* Si(100)-(2×1), with one H on each dimer atom, reaction Si-H* + AlMe2Cl → Si-Me* + AlHMeCl (ligand's swap with surface hydrogen), 1.18 nm² cell: r2SCAN+rVV10 zero-point vibrational energy (ZPVE) correction to the barrier from the adsorbed state 0.03 eV, zero-point vibrational energy (ZPVE) correction to the transition state energy with respect to the isolated reactants 0.05 eV, ZPE correction to E_ads (before reaction) 0.02 eV, ΔZPE (separated reactants → separated products) 0.00 eV
* otherwise clean GaAs(111)A-2×2, reaction C(CH3)3* → H* + CH2C(CH3)2(g) (β-hydride elimination; the group's β H atom goes to a surface As atom that is bonded to its site) at two bonded surface atoms (Ga-C(CH3)3 and bare As), 1.66 nm² surface cell: r2SCAN+rVV10 zero-point energy correction to the activation energy -0.19 eV, change in the reaction energy on including ZPE, with the products fully separated -0.14 eV
* chlorinated α-Al2O3(0001) with 5.1 terminal Cl and 5.1 bridging OH per nm², reaction O-H* + SiCl4 → O-SiCl3* + HCl (first ligand exchange), 1.37 nm² supercell: r2SCAN+rVV10 zero-point vibrational energy (ZPVE) correction to the barrier from the adsorbed state 0.00 eV, zero-point vibrational energy (ZPVE) correction to the transition state energy with respect to the isolated reactants 0.01 eV, ZPE correction to E_ads (before reaction) 0.01 eV, ΔZPE (separated reactants → separated products) -0.13 eV
* otherwise clean AlAs(110), reaction CH3* + H* → CH4(g) (recombinative desorption) at two top atoms that face each other across a trough (Al-CH3 and As-H), 1.36 nm² cell: r2SCAN+rVV10 ZPE correction to the activation barrier -0.05 eV, zero-point correction to ΔE_rxn to the separated products 0.06 eV